First-principles data

* interface of In0.5625Al0.1875Ga0.25As0.4375P0.5625 with In0.625Ga0.375As0.125P0.875, strained to InP (001): HSE06 + spin-orbit coupling conduction-band edge of In0.625Ga0.375As0.125P0.875 above that of In0.5625Al0.1875Ga0.25As0.4375P0.5625 -0.0606 eV, valence-band edge of In0.5625Al0.1875Ga0.25As0.4375P0.5625 above that of In0.625Ga0.375As0.125P0.875 0.00321 eV, computed band gap of In0.5625Al0.1875Ga0.25As0.4375P0.5625 1.29 eV, computed band gap of In0.625Ga0.375As0.125P0.875 1.23 eV
* interface of InAs with In0.8125Al0.125Ga0.0625As0.5625Sb0.4375, strained to GaP0.1875Sb0.8125 (001): HSE06 + spin-orbit coupling conduction-band edge of In0.8125Al0.125Ga0.0625As0.5625Sb0.4375 above that of InAs 0.395 eV, valence-band edge of InAs above that of In0.8125Al0.125Ga0.0625As0.5625Sb0.4375 -0.408 eV, computed band gap of InAs 0.315 eV, computed band gap of In0.8125Al0.125Ga0.0625As0.5625Sb0.4375 0.303 eV